Simulation summary

1. monoclinic Zn3TeS2 (Cc, monoclinic), (010) slab: DD-RSH-CAM, as a correction to r²SCAN E_vac − E_CBM (DD-RSH-CAM) 3.43 eV, ionisation potential of the most stable crystal face calculated with DD-RSH-CAM 6.44 eV
2. TeSe2O6 (P21/c), (001) surface: DD-RSH-CAM, as a correction to r²SCAN (remark: the crystal distorts in a learned potential) E_vac − E_CBM (DD-RSH-CAM) 3.29 eV, ionisation potential of the most stable crystal face calculated with DD-RSH-CAM 7.09 eV
3. rhombohedral SrCa3N2F2 (R-3m, rhombohedral), (10-116) slab: DD-RSH-CAM, as a correction to r²SCAN E_vac − E_CBM (DD-RSH-CAM) 0.00 eV, ionisation potential of the most stable crystal face calculated with DD-RSH-CAM 3.75 eV